According to LDA, MoNbTiSi5 (No. 123) has a calculated band gap of 0.0 eV. At the r²SCAN+SOC level, LiNaLa2Sr2S2Se4 (No. 38) shows a calculated band gap of 2.1 eV. According to HISS, Hf3S4Te2 (C2/m) (-1% biaxial strain in the (100) plane) has a calculated band gap of 0.0 eV. According to HSE06+D3(BJ), Pt2TaS3Se3 (No. 156) (-2.4% strain along [1-100], no Poisson relaxation) has a calculated band gap of 0.0 eV. According to PBEsol, CsKIn2O2 (Cm) has a calculated band gap of 0.7 eV. According to r2SCAN, Hg2LiBSe4 (No. 82) has a calculated band gap of 1.1 eV. According to LDA, Ti2CuGe (P4/mmm) has a calculated band gap of 0.0 eV. According to GW (G0W0@HSE06), In5PAs4 (No. 82) has a calculated band gap of 0.6 eV.